Simulation summary

At the DFT-r2SCAN level, an O atom (bonded to 2 In, 1 Ga and 1 Zn; 3.06 Å from the defect) at interstitial H (charge -1; as a hydroxyl; nearest metals Ga at 2.4 Å, Ga at 2.6 Å, Zn at 2.9 Å, In at 2.9 Å and Zn at 3.0 Å) in non-crystalline InGaZnO4 (remark: not checked against measurements; a learned potential made the glass; it may ionize in a larger cell; metals trap two of the electrons, and in HSE06 such forms are almost never as stable as charge +1; includes a lasting rearrangement of the glass; without the cell's charged background, about 0.2 eV higher per unit of positive charge; with the core hole its sign may differ) shows an initial-state O 1s binding energy relative to the average for oxygen in the defect-free film of -0.26 eV and an initial-state contribution to the O 1s binding energy shift, referenced to the same atom with no defect present of 0.04 eV.